DFT results

bare Mo(110), surface Mo atom (bonded to 10 Mo, and to N and Ti of the adsorbate; 0.2 Å above the adsorbate-free surface's top heavy atom) beside intact adsorbed Ti(NMe2)4, coverage 0.89 per nm²; r2SCAN on r2SCAN+rVV10 geometries; Bader charge of Mo (ground state) 0.11 e; Bader charge of Mo (with the core hole, counting its charge) -0.34 e